r2SCAN meta-GGA run on Mg1 O5 Sn2 in Cmc21, neutral Sn monovacancy (site 2 of 2), 32-atom host supercell, chemical potentials taken from the elemental phases finished: formation enthalpy = 8.4 eV
HSE06 hybrid DFT run on Ni1 Pd5 (1 1 0) surface in P4/mmm, 7.7 Å thick finished: computed band gap = 0.0 eV
SG4 run on Be6 Ni1 Zn1 (11-20) surface in R-3m, 7.3 Å thick finished: vacuum work function = 4.9 eV
r2SCAN meta-GGA run on Se2 Zr3 (1 0 0) surface in I4/mmm, 5.5 Å thick finished: E_surf = 1.6 J/m2
GGA-PBEsol run on Li1 Pb1 Rh1 Zr1 (1 1 0) surface in F-43m, 13.7 Å thick finished: E_surf = 1.6 J/m2
r2SCAN meta-GGA run on Li6 Mg1 Na9 in R3m, dopants on nearby sites finished: density of states within about 0.4 eV of the Fermi energy = 0.479 states/eV per atom
HSE06+D3(BJ) run on Hf2Se3Te in Pm, neutral O interstitial, 24-atom cell finished: computed largest energy gap near the Fermi level = 0.987 eV, computed energy separation between the highest filled and lowest empty states = 0.987 eV
HSE06 hybrid DFT run on N3 Sc2 Zr1 in P-3m1 finished: computed band gap = 0.0 eV
HSE06 hybrid DFT run on Cs2KI3 in P-3m1, (11-20) surface, 10.5 Å film finished: ionization energy = 5.9 eV
r2SCAN meta-GGA run on Hf2TaRh3Zn6 in Cmm2 finished: compression modulus = 140 GPa
r2SCAN meta-GGA run on Ag1 In1 Se2 in R-3m finished: density of states within about 0.4 eV of the Fermi energy = 0.281 states/eV per atom
r²SCAN+D3(BJ) run on orthorhombic MgSiO3 perovskite, As on the O site (4-fold site), 1/24 substitution finished: substitution energy E_sub = 11.5 eV